Rb2SnSi3O9 (P63/m) (at 600 K) was studied in r2SCAN, where its size of cubic forces relative to harmonic forces in per cent for classical thermal motion equals 20, its four-phonon percentage of the total scattering rate of heat-carrying phonons equals 26 and its 100 × κ_C/(κ_P + κ_C) equals 43.
Within r2SCAN, FeZr2S4 (Cm, no. 8) (at a temperature of 600 K) is found to have a size of cubic forces relative to harmonic forces in per cent for classical thermal motion of 25, a four-phonon percentage of the total scattering rate of heat-carrying phonons of 7 and a 100 × κ_C/(κ_P + κ_C) of 2.
Within r2SCAN, CeS2 (Pnma) (at 600 K) is found to have a size of cubic forces relative to harmonic forces in per cent for classical thermal motion of 24, a four-phonon percentage of the total scattering rate of heat-carrying phonons of 8 and a 100 × κ_C/(κ_P + κ_C) of 16.
Within r2SCAN+rVV10, Rb4La3YS8 (R-3m, no. 166) (at a temperature of 300 K) is found to have a size of cubic forces relative to harmonic forces in per cent for classical thermal motion of 19 and a four-phonon percentage of the total scattering rate of heat-carrying phonons of 7.
Within r2SCAN, SrMgGe (Pnma, no. 62) (at a temperature of 600 K) is found to have a size of cubic forces relative to harmonic forces in per cent for classical thermal motion of 25, a four-phonon percentage of the total scattering rate of heat-carrying phonons of 12 and a 100 × κ_C/(κ_P + κ_C) of 12.
La2N2Se (C2/c) (at 600 K) was studied in r2SCAN, where its size of cubic forces relative to harmonic forces in per cent for classical thermal motion equals 23, its four-phonon percentage of the total scattering rate of heat-carrying phonons equals 16 and its 100 × κ_C/(κ_P + κ_C) equals 14.
Ca(ClO2)2 (Ccce) (at 600 K) was studied in r2SCAN+rVV10, where its size of cubic forces relative to harmonic forces in per cent for classical thermal motion equals 26, its four-phonon percentage of the total scattering rate of heat-carrying phonons equals 18 and its 100 × κ_C/(κ_P + κ_C) equals 19.
Within r2SCAN, Sc2S3 (C2/m, no. 12) (at a temperature of 300 K) is found to have a size of cubic forces relative to harmonic forces in per cent for classical thermal motion of 17, a four-phonon percentage of the total scattering rate of heat-carrying phonons of 4 and a 100 × κ_C/(κ_P + κ_C) of 4.
Within r2SCAN+U+rVV10, MnBr2 (P-3m1, no. 164) (at a temperature of 300 K) is found to have a size of cubic forces relative to harmonic forces in per cent for classical thermal motion of 22, a four-phonon percentage of the total scattering rate of heat-carrying phonons of 9 and a 100 × κ_C/(κ_P + κ_C) of 3.
Within r2SCAN, TiFeCoAl (F-43m, no. 216) (at a temperature of 300 K) is found to have a size of cubic forces relative to harmonic forces in per cent for classical thermal motion of 9, a four-phonon percentage of the total scattering rate of heat-carrying phonons of 6 and a 100 × κ_C/(κ_P + κ_C) of 0.00.
InRhF6 (C2/m, no. 12) (at a temperature of 300 K) was studied in r2SCAN+rVV10, where its size of cubic forces relative to harmonic forces in per cent for classical thermal motion equals 18, its four-phonon percentage of the total scattering rate of heat-carrying phonons equals 30 and its 100 × κ_C/(κ_P + κ_C) equals 14.
Zr2TiNi4Sb4 (I-42m, no. 121) (at a temperature of 600 K) was studied in r2SCAN, where its size of cubic forces relative to harmonic forces in per cent for classical thermal motion equals 19, its four-phonon percentage of the total scattering rate of heat-carrying phonons equals 5 and its 100 × κ_C/(κ_P + κ_C) equals 5.
BaZn2As2 (Fddd) (at 300 K) was studied in r2SCAN+rVV10, where its size of cubic forces relative to harmonic forces in per cent for classical thermal motion equals 23, its four-phonon percentage of the total scattering rate of heat-carrying phonons equals 7 and its 100 × κ_C/(κ_P + κ_C) equals 10.
Within r2SCAN, Li2O2 (Pnma, no. 62) (at a temperature of 300 K) is found to have a size of cubic forces relative to harmonic forces in per cent for classical thermal motion of 27, a four-phonon percentage of the total scattering rate of heat-carrying phonons of 14 and a 100 × κ_C/(κ_P + κ_C) of 15.
Sr2Hf7O16 (R-3, no. 148) (at a temperature of 600 K) was studied in r2SCAN, where its size of cubic forces relative to harmonic forces in per cent for classical thermal motion equals 19, its four-phonon percentage of the total scattering rate of heat-carrying phonons equals 9 and its 100 × κ_C/(κ_P + κ_C) equals 27.
ZnNiSnO4 (Imma, no. 74) (at a temperature of 300 K) was studied in r2SCAN+U, where its size of cubic forces relative to harmonic forces in per cent for classical thermal motion equals 16, its four-phonon percentage of the total scattering rate of heat-carrying phonons equals 4 and its 100 × κ_C/(κ_P + κ_C) equals 1.